DFT results

Calculations on GaO5TiY (Pbam) with DFT-r2SCAN yield a calculated minimum direct energy gap of 2.92 eV. With r2SCAN+rVV10, we obtain for MoO7Si2 (P2_1) a calculated minimum direct energy gap of 2.18 eV. With DFT-HSE06, we obtain for Ag3Bi2CsRb2 (R-3m) a calculated minimum direct energy gap of 1.77 eV and a bandgap calculated with spin–orbit coupling (SOC) of 1.34 eV. With DFT-r2SCAN, we obtain for GaH7RbSm (P-1) (remark: 4f levels left out) a calculated minimum direct energy gap of 2.42 eV.